Simulation summary

DFT-r2SCAN run on As2Te3, Cl substitutional on Te (3-fold site) in a sheet, 16.7% Cl doping (remark: doubtful) finished: work function = 5.09 eV